Simulation summary

Formula, Space group, Case, Method, Remark, Result, experiment
orthorhombic Pt-Cu compound PtCu5, "Cmmm, No. 65", -, MEAM (force field), without LO-TO splitting, highest phonon wavenumber at q = 0 (without LO–TO splitting) 209 1/cm, -
AlN, F-43m, "(110) surface, 6.2 Å film", PBE0@PBE, -, electron affinity 2.6 eV, "AlN (phase not stated): electron affinity 1.9 eV (clean surface, approximate)"